Computed values

formula, space group, theory, result
K₄CdAs₂, "R3̄m, #166", r2SCAN, calculated E_gap 1.0 eV
Ca3AgRuO6, R-3c, HSE06, electronic band gap at the HSE06 level 2.28 eV